[optB88-vdW//rev-vdW-DF2] the reaction Al(N(CH3)2)2(Me-amd)* → Al(N(CH3)2)(Me-amd)* + N(CH3)2* on Al/Sc-terminated Al3Sc(111), Me-amd: N,N'-dimethylacetamidinate (remark: the same calculation in rev-vdW-DF2 missed its lab check; the barrier may be too low, as DFT didn't follow the whole path): energy barrier for the surface reaction from the adsorbed initial state = 0.38 eV, energy of the activated complex relative to the reactant in the gas phase = -1.56 eV
[DFT (PBEsol)] Cu at the Σ13 (431)[-111] symmetric tilt grain boundary in bcc Mo, 0.99 solute atoms per nm² (remark: the same calculation in r2SCAN missed its lab check): lowest segregation energy E_seg,min with respect to the most stable solute site in bulk Mo (negative if bound) = -0.68 eV